| Compound | Space group | Theory | Average distance from the Co site to its first coordination shell [Å] |
|---|---|---|---|
| ordered CoS0.5Se0.5 | P2_1/m, no. 11 | PBE | 2.405 |